Simulation summary

When the decomposition of surface-bound CH3OH to surface-bound CH2OH and H on Rh(211) with 9.4 coadsorbed CO per nm² (1.07 nm² cell) is calculated with harmonic transition-state theory on RPBE//rev-vdW-DF2 (remark: the barrier may be far too high, as the path may not begin at the reactant's lowest pose; any barrier to entering the layer is left out), the log10 of the reaction probability per collision from the gas (300 °C, if the layer doesn't block it) is -17.3.
When the reaction NiCl2* → NiCl* + Cl* on Ni-terminated δ-Ni2Si(100) (axes b < a < c) precovered with 9.6 O per nm² (1.05 nm² cell) is calculated with harmonic transition-state theory on optB88-vdW//rev-vdW-DF2 (remark: the same calculation in rev-vdW-DF2 missed its lab check on clean surfaces' barriers; the layer has a lower arrangement that the search missed; the barrier may be too high, as the path starts above the reactants' lowest state; the surface itself rearranges; the layer rearranges into a higher form than its reference, and a lower one may exist; may include a further rebuilding of the surface; the saddle is mainly another motion than the bond's breaking), the log10 of the reaction probability per collision from the gas (300 °C, if the layer doesn't block it) is 0.0.
When the reaction Ru(dmpd)2* → Ru(CH3C(CH)CHC(CH2)CH3)(dmpd)* + H* on Ru(10-15) precovered with 1.2 dmpd per nm² (1.69 nm² cell, dmpd: 2,4-dimethylpentadienyl) is calculated with harmonic transition-state theory on RPBE//rev-vdW-DF2 (remark: may be too fast, as any rise to the separated fragments isn't counted), the log10 of the reaction probability per collision from the gas (300 °C, if the layer doesn't block it) is -14.7.
When the reaction N2H4* → NH2NH* + H* on Mo(110) precovered with 2.7 N(CH3)2 per nm² (1.12 nm² cell) is calculated with harmonic transition-state theory on optB88-vdW//rev-vdW-DF2 (remark: the same calculation in rev-vdW-DF2 missed its lab check on clean surfaces' barriers; any barrier to entering the layer is left out), the log10 of the reaction probability per collision from the gas (300 °C, if the layer doesn't block it) is 0.0.
We ran harmonic transition-state theory on RPBE//rev-vdW-DF2 on the reaction Ti(CH3)2Cp2* → Ti(cyclo[CCHCHCHCH])(CH3)2(Cp)* + H* on Si-terminated C54-TiSi2(111) precovered with 8.8 Cl per nm² (1.82 nm² cell) (remark: the barrier may be far too high, as the path may not begin at the reactant's lowest pose; the surface itself rearranges; counts from the reactant's rearranged layer; the top may be too high, as its layer is in a higher form than the reactant's; may include a further rebuilding of the surface; may be too fast, as any rise to the separated fragments isn't counted) and found that its log10 of the reaction probability per collision from the gas (300 °C, if the layer doesn't block it) is -39.5.
We ran harmonic transition-state theory on r2SCAN+rVV10//rev-vdW-DF2 on the reaction TiCl4* → TiCl3* + Cl* on Al-terminated γ-TiAl(110) precovered with 6.6 C2H5 per nm² (1.37 nm² cell) (remark: the same calculation in rev-vdW-DF2 missed its lab check on clean surfaces' barriers; the saddle has no imaginary mode on a rigid slab; the surface itself rearranges; the energy of spin polarization is rev-vdW-DF2's; the layer rearranges into a higher form than its reference, and a lower one may exist; may include a further rebuilding of the surface; the slab's lower magnetic state isn't used; may be too fast, as any rise to the separated fragments isn't counted) and found that its log10 of the reaction probability per collision from the gas (300 °C, if the layer doesn't block it) is -14.0.
When the reaction Co(Me-amd)2* → Co(CH3NC(CH3)NCH2)(Me-amd)* + H* on Co/Si-terminated CoSi(100) precovered with 2.6 Me-amd per nm² (1.56 nm² cell, Me-amd: N,N'-dimethylacetamidinate) is calculated with harmonic transition-state theory on rev-vdW-DF2 (remark: this method missed its lab check on clean surfaces' barriers; the surface itself rearranges; the layer rearranges into a higher form than its reference, and a lower one may exist; any barrier to entering the layer is left out; may be too fast, as any rise to the separated fragments isn't counted), the log10 of the reaction probability per collision from the gas (300 °C, if the layer doesn't block it) is -8.0.
We ran harmonic transition-state theory on RPBE//rev-vdW-DF2 on the reaction Ir(C2H4)2(acac)* → Ir(C2H4)(acac)* + C2H4* on Ir(211) precovered with 4.4 Al per nm² (1.82 nm² cell, acac: acetylacetonate) (remark: DFT didn't follow the whole path; may be too fast, as any rise to the separated fragments isn't counted) and found that its log10 of the reaction probability per collision from the gas (300 °C) is -4.3.